HgV2O6 in Pbca by DFT-r2SCAN -> mean Bader basin volume (Hg) 18.1 Å³, mean Bader basin volume (V) 6.6 Å³, mean Bader basin volume (O) 12.4 Å³
trigonal Ca₁₀V₆O₂₅ in P-3, trigonal by DFT-r2SCAN -> mean Bader basin volume (Ca) 12.5 Å³, mean Bader basin volume (V) 7.3 Å³, mean Bader basin volume (O) 15.7 Å³
tetragonal CuZn₂F₆ in P4₂/mnm, tetragonal by r²SCAN+U -> mean Bader basin volume (Cu) 8.8 Å³, mean Bader basin volume (Zn) 8.6 Å³, mean Bader basin volume (F) 12.7 Å³
orthorhombic CaAu₈Sn₂ in Immm, orthorhombic by DFT-r2SCAN -> mean Bader basin volume (Ca) 12.8 Å³, mean Bader basin volume (Au) 22.1 Å³, mean Bader basin volume (Sn) 20.6 Å³
CaPd6As4 in P-6m2 by DFT-r2SCAN -> mean Bader basin volume (Ca) 13.2 Å³, mean Bader basin volume (Pd) 17.1 Å³, mean Bader basin volume (As) 17.6 Å³
TlMnGaSe3 in P21/m by r²SCAN+rVV10 -> mean Bader basin volume (Tl) 32.2 Å³, mean Bader basin volume (Mn) 13.3 Å³, mean Bader basin volume (Ga) 13.9 Å³, mean Bader basin volume (Se) 32.1 Å³
trigonal V₈Ga₂C₃N₃ in P-3m1, trigonal by DFT-r2SCAN -> mean Bader basin volume (V) 8.5 Å³, mean Bader basin volume (Ga) 18.0 Å³, mean Bader basin volume (C) 10.4 Å³, mean Bader basin volume (N) 10.2 Å³
orthorhombic LaZn₃Ge in Cmcm, orthorhombic by DFT-r2SCAN -> mean Bader basin volume (La) 22.7 Å³, mean Bader basin volume (Zn) 17.0 Å³, mean Bader basin volume (Ge) 22.5 Å³
Ag6InSb in P-6m2 by DFT-r2SCAN -> mean Bader basin volume (Ag) 18.2 Å³, mean Bader basin volume (In) 19.4 Å³, mean Bader basin volume (Sb) 22.9 Å³
rhombohedral PtAlO₂ in R-3m, rhombohedral by DFT-r2SCAN -> mean Bader basin volume (Pt) 16.6 Å³, mean Bader basin volume (Al) 3.1 Å³, mean Bader basin volume (O) 10.9 Å³
Sr2SnAsP in P21/m by r²SCAN+rVV10 -> mean Bader basin volume (Sr) 21.1 Å³, mean Bader basin volume (Sn) 33.8 Å³, mean Bader basin volume (As) 38.6 Å³, mean Bader basin volume (P) 37.1 Å³
Sr2PtAuAl4 in Amm2 by DFT-r2SCAN -> mean Bader basin volume (Sr) 20.4 Å³, mean Bader basin volume (Pt) 39.7 Å³, mean Bader basin volume (Au) 37.9 Å³, mean Bader basin volume (Al) 15.8 Å³
orthorhombic Y₄Ti₂Nb₂O₁₅ in Imm2, orthorhombic by DFT-r2SCAN -> mean Bader basin volume (Y) 11.9 Å³, mean Bader basin volume (Ti) 7.0 Å³, mean Bader basin volume (Nb) 8.8 Å³, mean Bader basin volume (O) 12.4 Å³
tetragonal CoRh₂Pt in P4/mmm, tetragonal by DFT-r2SCAN -> mean Bader basin volume (Co) 10.0 Å³, mean Bader basin volume (Rh) 14.1 Å³, mean Bader basin volume (Pt) 16.4 Å³
Zr4InGaN2 in P-6m2 by DFT-r2SCAN -> mean Bader basin volume (Zr) 14.5 Å³, mean Bader basin volume (In) 27.3 Å³, mean Bader basin volume (Ga) 23.7 Å³, mean Bader basin volume (N) 12.6 Å³
monoclinic Y₄SnPSe₂ in P2/m, monoclinic by r²SCAN+rVV10 -> mean Bader basin volume (Y) 16.1 Å³, mean Bader basin volume (Sn) 38.3 Å³, mean Bader basin volume (P) 32.3 Å³, mean Bader basin volume (Se) 33.0 Å³
monoclinic Y₄RuIr in P2₁/c, monoclinic by DFT-r2SCAN -> mean Bader basin volume (Y) 18.9 Å³, mean Bader basin volume (Ru) 40.8 Å³, mean Bader basin volume (Ir) 41.6 Å³
monoclinic Ag₅SF₂ in Cm, monoclinic by DFT-r2SCAN -> mean Bader basin volume (Ag) 17.5 Å³, mean Bader basin volume (S) 19.9 Å³, mean Bader basin volume (F) 11.9 Å³
K5ReO6 in C2/m by DFT-r2SCAN -> mean Bader basin volume (K) 19.2 Å³, mean Bader basin volume (Re) 8.9 Å³, mean Bader basin volume (O) 15.5 Å³
monoclinic Sr₂PtSbO₆ in C2/m, monoclinic by DFT-r2SCAN -> mean Bader basin volume (Sr) 16.4 Å³, mean Bader basin volume (Pt) 18.3 Å³, mean Bader basin volume (Sb) 9.3 Å³, mean Bader basin volume (O) 13.4 Å³
trigonal Mg₃Ta₆O₁₁ in P-3m1, trigonal by DFT-r2SCAN -> mean Bader basin volume (Mg) 5.1 Å³, mean Bader basin volume (Ta) 11.9 Å³, mean Bader basin volume (O) 13.6 Å³
Cs2LiCaBr5 in Cmc21 by r²SCAN+rVV10 -> mean Bader basin volume (Cs) 38.3 Å³, mean Bader basin volume (Li) 4.0 Å³, mean Bader basin volume (Ca) 14.0 Å³, mean Bader basin volume (Br) 44.2 Å³
monoclinic SrCa₃Ti₄O₁₂ in Pm, monoclinic by DFT-r2SCAN -> mean Bader basin volume (Sr) 14.8 Å³, mean Bader basin volume (Ca) 11.5 Å³, mean Bader basin volume (Ti) 6.7 Å³, mean Bader basin volume (O) 12.6 Å³
hexagonal MoGa₅ in P6₃22, hexagonal by DFT-r2SCAN -> mean Bader basin volume (Mo) 17.2 Å³, mean Bader basin volume (Ga) 15.2 Å³
orthorhombic Ti₃Cu₄Ge₄ in Immm, orthorhombic by DFT-r2SCAN -> mean Bader basin volume (Ti) 11.3 Å³, mean Bader basin volume (Cu) 12.9 Å³, mean Bader basin volume (Ge) 18.5 Å³
V4W3Fe in P4/mmm by DFT-r2SCAN -> mean Bader basin volume (V) 10.3 Å³, mean Bader basin volume (W) 18.6 Å³, mean Bader basin volume (Fe) 15.0 Å³
tetragonal La₂Pd₅P₂ in P4/mmm, tetragonal by DFT-r2SCAN -> mean Bader basin volume (La) 19.2 Å³, mean Bader basin volume (Pd) 18.3 Å³, mean Bader basin volume (P) 16.7 Å³
monoclinic Ce₈MnS₁₇ in C2/m, monoclinic by DFT-r2SCAN -> mean Bader basin volume (Ce) 18.2 Å³, mean Bader basin volume (Mn) 9.8 Å³, mean Bader basin volume (S) 25.6 Å³
monoclinic TlCuZrTe₃ in P2₁/m, monoclinic by r²SCAN+rVV10 -> mean Bader basin volume (Tl) 31.0 Å³, mean Bader basin volume (Cu) 15.3 Å³, mean Bader basin volume (Zr) 14.9 Å³, mean Bader basin volume (Te) 37.5 Å³
monoclinic V₃(PO₄)₄ in P2₁/c, monoclinic by r²SCAN+U -> mean Bader basin volume (V) 7.3 Å³, mean Bader basin volume (P) 2.8 Å³, mean Bader basin volume (O) 15.6 Å³
orthorhombic RhCuGa₂ in Cmme, orthorhombic by DFT-r2SCAN -> mean Bader basin volume (Rh) 17.0 Å³, mean Bader basin volume (Cu) 12.3 Å³, mean Bader basin volume (Ga) 12.2 Å³
tetragonal SrMnIrP₂ in I-4m2, tetragonal by DFT-r2SCAN -> mean Bader basin volume (Sr) 18.6 Å³, mean Bader basin volume (Mn) 11.1 Å³, mean Bader basin volume (Ir) 20.7 Å³, mean Bader basin volume (P) 21.2 Å³